Relaxed structures from a DFT study of the reaction O-H* + Ta(NtBu)(NEt2)3 → O-Ta(NtBu)(NEt2)2* + HNEt2 (first ligand exchange) on amorphous InGaZnO4 with 6.9 OH per nm²

They can include metastable forms and reference structures, such as a clean host or a free molecule. Learned potentials proposed many of the starting structures, and made any amorphous part.

A slab (C12Ga12H42In12N3O55TaZn12), relaxed in r2SCAN+rVV10 with the first 49 atoms held:
149
Lattice="10.829 0 0 0.3179 10.7511 0 0 0 32.5" pbc="T T F"
H 6.159 1.301 6.038
H 9.985 6.903 6
O 6.706 1.677 6.732
H 1.832 8.44 6.737
O 10.09 6.826 6.95
O 8.868 9.609 7.05
H 6.772 5.285 7.134
O 2.513 8.651 7.381
H 3.297 10.146 7.561
Zn 3.717 7.121 7.902
Zn 6.086 3.032 8.03
O 6.423 4.947 7.963
O 2.601 5.678 8.016
In 7.698 0.346 8.124
Zn 0.766 6.134 8.088
Ga 9.493 8.29 8.071
O 3.888 10.652 8.162
O 5.386 7.717 8.442
O 4.489 2.702 9.114
O 0.259 7.92 9.051
O 1.716 3.176 9.243
Zn 1.709 9.127 9.236
Ga 4.83 9.322 9.173
O 7.258 2.042 9.269
In 2.622 1.39 9.402
H 9.552 5.044 9.396
O 10.501 5.272 9.447
O 6.345 10.305 9.376
O 8.415 7.617 9.45
In 3.377 4.463 9.578
In 6.727 6.307 9.645
O 9.246 10.39 9.787
O 0.994 0.127 9.881
O 3.435 8.629 10.243
In 5.629 1.426 10.6
O 8.09 4.944 10.619
O 4.987 5.459 10.582
Ga 10.218 0.599 10.681
O 9.913 2.411 10.734
Zn 8.079 2.971 10.749
In 10.23 7.105 10.838
In 7.68 9.351 10.783
In 0.573 3.853 10.89
O 3.678 0.929 11.12
O 2.184 5.177 11.183
Zn 4.381 7.155 11.381
O 6.287 7.765 11.385
O 6.467 2.804 11.964
Zn 2.419 8.978 11.968
O 0.553 8.51 11.883
O 6.567 0.068 11.966
O 1.524 2.348 12.133
O 10.384 5.556 12.199
Zn 5.717 4.56 12.263
Ga 8.675 4.989 12.447
O 9.963 0.352 12.528
O 8.746 8.329 12.468
Ga 2.874 1.206 12.888
O 3.279 7.331 12.889
Ga 7.094 7.564 13.073
Ga 10.262 9.348 13.08
O 7.2 5.743 13.245
O 8.922 3.395 13.341
In 2.447 5.38 13.271
O 2.97 10.132 13.332
In 10.735 2.2 13.461
In 6.47 1.193 13.621
O 4.36 4.575 13.633
O 4.401 1.668 13.912
Zn 4.046 8.657 14.141
O 5.941 8.475 14.151
O 0.962 4.167 14.381
O 1.571 1.339 14.52
Ga 4.753 3.259 14.845
O 10.725 9.448 14.855
O 6.576 2.763 15.047
O 7.761 10.649 15.004
Ga 8.363 3.264 15.129
H 5.516 5.864 15.122
Zn 1.792 10.252 15.217
O 2.277 6.218 15.31
O 9.736 2.006 15.42
H 2.463 7.152 15.576
Ga 6.868 9.167 15.6
Zn 9.224 0.208 15.734
O 8.026 7.718 15.727
Ga 0.706 5.376 15.765
O 2.967 8.756 15.774
O 5.786 5.54 15.991
In 1.377 2.492 16.196
Zn 9.92 8.214 16.208
O 3.51 3.246 16.261
O 8.63 4.618 16.278
Ga 7.483 6.08 16.434
H 3.545 8.937 16.53
H 3.554 4.105 16.705
O 10.433 6.487 16.68
O 1.346 0.568 17.038
O 5.692 9.412 16.963
O 0.625 4.121 17.17
H 5.597 10.344 17.183
O 9.763 9.845 17.331
H 8.107 2.665 17.618
H 0.687 0.312 17.694
H 9.049 9.864 17.974
H 9.338 1.514 18.103
H 5.077 6.242 18.072
Ta 9.853 5.017 18.193
H 2.281 6.453 18.245
H 6.71 4.336 18.397
N 7.853 6.09 18.375
H 1.304 7.916 18.419
C 8.618 2.25 18.489
H 8.854 7.89 18.648
H 7.01 0.837 18.69
H 7.096 8.054 18.707
C 6.78 5.251 18.992
C 1.917 7.193 18.962
C 7.938 7.426 19.024
C 5.407 5.909 19.057
N 9.328 3.342 19.157
C 7.579 1.515 19.333
H 4.682 5.18 19.427
H 2.778 7.715 19.388
N 10.815 5.82 19.459
H 0.935 2.226 19.698
H 5.385 6.762 19.735
H 6.873 2.211 19.79
H 10.574 0.938 19.945
H 7.102 4.943 19.991
H 8.031 0.919 20.127
H 2.281 4.705 20.102
C 1.091 6.513 20.065
C 0.129 1.878 20.349
C 9.872 2.943 20.458
C 8.013 7.375 20.541
H 10.825 8.323 20.545
C 1.964 5.486 20.798
H 10.283 3.838 20.921
H 8.795 6.686 20.858
H 8.258 8.366 20.928
H 7.068 7.071 20.993
H 9.066 2.581 21.109
C 0.611 7.578 21.055
H 2.853 5.961 21.222
H 0.553 1.662 21.333
H 1.466 8.09 21.504
H 1.404 5.015 21.608
H 10.848 7.13 21.855

A slab (C12Ga12H42In12N3O55TaZn12), relaxed in r2SCAN+rVV10 with the first 49 atoms held:
149
Lattice="10.829 0 0 0.3179 10.7511 0 0 0 32.5" pbc="T T F"
H 6.159 1.301 6.038
H 9.985 6.903 6
O 6.706 1.677 6.732
H 1.832 8.44 6.737
O 10.09 6.826 6.95
O 8.868 9.609 7.05
H 6.772 5.285 7.134
O 2.513 8.651 7.381
H 3.297 10.146 7.561
Zn 3.717 7.121 7.902
Zn 6.086 3.032 8.03
O 6.423 4.947 7.963
O 2.601 5.678 8.016
In 7.698 0.346 8.124
Zn 0.766 6.134 8.088
Ga 9.493 8.29 8.071
O 3.888 10.652 8.162
O 5.386 7.717 8.442
O 4.489 2.702 9.114
O 0.259 7.92 9.051
O 1.716 3.176 9.243
Zn 1.709 9.127 9.236
Ga 4.83 9.322 9.173
O 7.258 2.042 9.269
In 2.622 1.39 9.402
H 9.552 5.044 9.396
O 10.501 5.272 9.447
O 6.345 10.305 9.376
O 8.415 7.617 9.45
In 3.377 4.463 9.578
In 6.727 6.307 9.645
O 9.246 10.39 9.787
O 0.994 0.127 9.881
O 3.435 8.629 10.243
In 5.629 1.426 10.6
O 8.09 4.944 10.619
O 4.987 5.459 10.582
Ga 10.218 0.599 10.681
O 9.913 2.411 10.734
Zn 8.079 2.971 10.749
In 10.23 7.105 10.838
In 7.68 9.351 10.783
In 0.573 3.853 10.89
O 3.678 0.929 11.12
O 2.184 5.177 11.183
Zn 4.381 7.155 11.381
O 6.287 7.765 11.385
O 6.467 2.804 11.964
Zn 2.419 8.978 11.968
O 0.558 8.512 11.876
O 6.574 0.068 11.971
O 1.535 2.335 12.107
O 10.389 5.547 12.206
Zn 5.662 4.554 12.277
Ga 8.668 4.992 12.427
O 9.968 0.333 12.526
O 8.756 8.32 12.476
Ga 2.887 1.194 12.883
O 3.317 7.326 12.906
Ga 7.093 7.563 13.065
Ga 10.286 9.329 13.106
O 8.913 3.335 13.203
O 7.177 5.734 13.223
In 2.332 5.432 13.263
O 3.026 10.114 13.333
In 10.754 2.17 13.442
In 6.516 1.223 13.614
O 4.291 4.62 13.674
O 4.438 1.671 13.897
O 5.996 8.453 14.213
Zn 4.08 8.623 14.181
O 0.952 4.067 14.438
O 1.621 1.355 14.497
O 1.235 6.629 14.685
Ga 4.749 3.258 14.804
O 10.755 9.547 14.873
O 6.609 2.866 15.016
Ga 8.391 3.356 14.996
O 7.759 10.72 15.04
H 6.101 5.728 15.141
H 1.746 7.296 15.192
Zn 1.849 10.307 15.229
O 9.716 2.085 15.396
Ga 0.175 5.35 15.607
Ga 6.939 9.188 15.634
Zn 9.232 0.279 15.73
O 9.06 4.937 15.657
O 2.865 8.686 15.73
O 8.24 7.883 15.813
In 1.443 2.615 16.133
O 6.222 5.622 16.095
O 3.588 3.242 16.282
Zn 10.131 8.353 16.327
Ga 7.915 6.2 16.494
H 3.348 8.743 16.564
H 3.701 4.03 16.829
O 1.412 0.699 17.026
O 10.524 6.626 16.969
O 5.779 9.376 17.018
O 0.698 4.267 17.153
H 5.6 10.302 17.209
O 9.931 10.036 17.387
H 0.701 0.446 17.628
H 8.703 3.037 17.649
H 9.233 10.035 18.048
H 9.832 1.802 18.124
H 5.458 6.248 18.118
H 7.43 1.165 18.427
H 7.079 4.326 18.441
N 8.229 6.074 18.446
C 9.103 2.519 18.53
Ta 10.343 5.219 18.485
H 2.702 6.678 18.507
H 7.354 8.002 18.737
H 9.115 7.953 18.668
H 1.703 8.118 18.74
C 7.146 5.234 19.044
C 5.769 5.884 19.097
C 8.237 7.438 19.064
C 7.969 1.737 19.188
C 2.351 7.4 19.249
N 9.771 3.512 19.364
H 5.045 5.135 19.426
H 7.254 2.399 19.678
H 3.215 7.934 19.654
N 0.453 5.996 19.77
H 5.721 6.711 19.806
H 8.344 1.036 19.936
H 1.273 2.23 19.996
H 7.457 4.923 20.045
H 10.835 0.999 20.063
H 2.788 4.895 20.346
C 1.572 6.684 20.361
C 0.403 1.888 20.562
C 8.322 7.433 20.582
C 10.193 3.001 20.665
H 9.173 6.839 20.916
H 0.433 8.451 20.888
H 8.468 8.457 20.935
H 7.415 7.052 21.05
C 2.471 5.658 21.06
H 9.325 2.639 21.233
H 10.611 3.841 21.219
C 1.072 7.714 21.379
H 3.359 6.137 21.479
H 0.736 1.584 21.557
H 1.913 8.237 21.839
H 1.927 5.164 21.867
H 0.494 7.225 22.166
